Calculated properties

8-cation-layer α-Al2O3(10-10) slab (corundum, R-3c) in vacuum, indexed on a 4.8 × 4.8 × 13.0 Å cell, 2×1 cell, bare, doped with 2 Mg for Al and 1 O vacancy per 123 Å² cell, dopants in the second cation layer; r²SCAN+rVV10 (remark: not checked against measurements; includes a move of the O vacancy to the surface); ECN_av(Mg): 4.45; average Mg–ligand distance in the first coordination shell: 2.059 Å; ⟨q_Bader⟩ of Mg: 1.69 e; minimum distance between magnesium atoms: 6.43 Å; separation of the closest Mg–V_O pair: 4.53 Å; average change in bond vectors far from the dopants: 0.02 Å